Computed values

## LaIrGe3(101) slab in I4mm, #107, terminated by La over Ge and, on the other side, terminated by Ge over Ge and Ir
r²SCAN results
avg. surface energy γs: 1.19 J/m²
tensile surface stress averaged over both faces and all in-plane directions: 1.6 N/m